Simulation summary

r²SCAN+rVV10 on rev-vdW-DF2 geometries gives an ordered monolayer of the thiol C12H26S (R-SH → RS* + ½ H2, R = dodecyl) on clean TiN(100) surface (4.48 molecules per nm², 2 per cell) (remark: this kind of calculation missed its lab check; such changes were mostly too negative) a Φ_coated − Φ_uncoated of 1.08 eV. optB88-vdW on rev-vdW-DF2 geometries predicts that an ordered monolayer of the amine C10H6F17N (R-NH2 → RNH2*, R = 1H,1H,2H,2H-perfluorodecyl) on bare Cu(111) (2.6 molecules per nm², 1 per cell) (remark: this kind of calculation missed its lab check; such changes were mostly too negative; noisy by about 0.05 eV) has a Φ_coated − Φ_uncoated of -1.02 eV. optB88-vdW on rev-vdW-DF2 geometries predicts that an ordered monolayer of the phosphonic acid C12H24F3O3P (R-PO(OH)2 → RPO3H* + ½ H2, R = 12,12,12-trifluorododecyl) on unmodified molybdenum (110) (4.09 molecules per nm², 2 per cell) (remark: this kind of calculation missed its lab check; such changes were mostly too negative; noisy by about 0.05 eV) has a Φ_coated − Φ_uncoated of -0.47 eV. BEEF-vdW on rev-vdW-DF2 geometries gives an ordered monolayer of the carboxylic acid C11H5F17O2 (R-COOH → RCOO* + H*, R = 1H,1H,2H,2H-perfluorodecyl, H* on a surface anion) on HfO2(-111) (monoclinic, clean surface) (2.29 molecules per nm², 1 per cell) (remark: this kind of calculation missed its lab check; such changes were mostly too negative) a work function change upon coating (vacuum level shift, no band bending) of -1.44 eV. optB88-vdW on rev-vdW-DF2 geometries predicts that an ordered monolayer of the alcohol C12H26O (R-OH → RO* + H*, R = dodecyl, H* on a surface anion) on clean Cu2O(111) surface (4.84 molecules per nm², 3 per cell) (remark: this kind of calculation missed its lab check; such changes were mostly too negative; a non-stoichiometric surface may be more stable; not every molecule is bonded to the surface; protons moved, so the layer isn't quite the equation's product; includes a rearrangement of the surface) has a work function change upon coating (vacuum level shift, no band bending) of -1.62 eV. BEEF-vdW on rev-vdW-DF2 geometries predicts that an ordered monolayer of the alkene C8H8 (Si-H* + R-CH=CH2 → Si-CH2CH2R*, R = phenyl) on Si(111), with one H on each top Si atom (3.91 molecules per nm², 2 per cell) (remark: this kind of calculation missed its lab check; such changes were mostly too negative) has a work function change upon coating (vacuum level shift, no band bending) of -0.51 eV. rev-vdW-DF2 gives an ordered monolayer of the carboxylic acid C19H38O2 (R-COOH → RCOO* + ½ H2, R = octadecyl) on bare Ir(111) (3.93 molecules per nm², 1 per cell) (remark: this kind of calculation missed its lab check; such changes were mostly too negative) a Φ_coated − Φ_uncoated of -2.08 eV. r²SCAN+rVV10 on rev-vdW-DF2 geometries predicts that an ordered monolayer of the phosphonic acid C12H11O3P (R-PO(OH)2 → RPO3H* + ½ H2, R = biphenyl-4-yl) on unmodified tungsten (110) (4.04 molecules per nm², 2 per cell) (remark: this kind of calculation missed its lab check; such changes were mostly too negative) has a Φ_coated − Φ_uncoated of -3.03 eV. r²SCAN+rVV10 on rev-vdW-DF2 geometries gives an ordered monolayer of the sulfonic acid C8H18O3S (R-SO3H → RSO3* + ½ H2, R = octyl) on bare Co(0001) (3.81 molecules per nm², 1 per cell) (remark: this kind of calculation missed its lab check; such changes were mostly too negative) a Φ_coated − Φ_uncoated of -0.59 eV. BEEF-vdW on rev-vdW-DF2 geometries gives an ordered monolayer of the thiol C4H10S (R-SH → RS* + ½ H2, R = butyl) on unmodified rhodium (111) (5.36 molecules per nm², 1 per cell) (remark: this kind of calculation missed its lab check; such changes were mostly too negative) a Φ_coated − Φ_uncoated of -1.77 eV. optB88-vdW on rev-vdW-DF2 geometries gives an ordered monolayer of the phosphonic acid C11H23O3P (R-PO(OH)2 → RPO3H* + H*, R = undec-10-enyl, H* on a surface anion) on bare α-Al2O3(0001) (2.56 molecules per nm², 1 per cell) (remark: this kind of calculation missed its lab check; such changes were mostly too negative; protons moved, so the layer isn't quite the equation's product; includes a rearrangement of the surface) a work function change upon coating (vacuum level shift, no band bending) of -0.28 eV. optB88-vdW on rev-vdW-DF2 geometries predicts that an ordered monolayer of the phosphonic acid C6H7O3P (R-PO(OH)2 → RPO3H* + ½ H2, R = phenyl) on unmodified ruthenium (0001) (4.54 molecules per nm², 2 per cell) (remark: this kind of calculation missed its lab check; such changes were mostly too negative; noisy by about 0.05 eV) has a Φ_coated − Φ_uncoated of -2.74 eV. r²SCAN+rVV10 on rev-vdW-DF2 geometries predicts that an ordered monolayer of the phosphonic acid C18H39O3P (R-PO(OH)2 → RPO3H* + ½ H2, R = octadecyl) on unmodified tantalum (110) (3.72 molecules per nm², 2 per cell) (remark: this kind of calculation missed its lab check; such changes were mostly too negative) has a Φ_coated − Φ_uncoated of -2.54 eV. r²SCAN+rVV10 on rev-vdW-DF2 geometries gives an ordered monolayer of the alcohol C10H5F17O (R-OH → RO* + H*, R = 1H,1H,2H,2H-perfluorodecyl, H* on a surface anion) on bare monoclinic WO3(001) (3.69 molecules per nm², 2 per cell) (remark: this kind of calculation missed its lab check; such changes were mostly too negative; protons moved, so the layer isn't quite the equation's product) a work function change upon coating (vacuum level shift, no band bending) of -0.39 eV. BEEF-vdW on rev-vdW-DF2 geometries gives an ordered monolayer of the aminosilane C15H36N2Si (O-H* + R-SiMe2(NMe2) → O-SiMe2R* + HNMe2, R = 11-aminoundecyl) on (101) face of α-cristobalite (SiO2) bearing 4.9 single silanol groups per square nanometre (2.45 molecules per nm², 2 per cell) (remark: this kind of calculation missed its lab check; such changes were mostly too negative) a work function change upon coating (vacuum level shift, no band bending) of -1.49 eV. optB88-vdW on rev-vdW-DF2 geometries predicts that an ordered monolayer of the thiol C6H6S (R-SH → RS* + H*, R = phenyl, H* on a surface anion) on clean TiO2 anatase (101) (2.58 molecules per nm², 1 per cell) (remark: this kind of calculation missed its lab check; such changes were mostly too negative; protons moved, so the layer isn't quite the equation's product) has a work function change upon coating (vacuum level shift, no band bending) of -1.10 eV.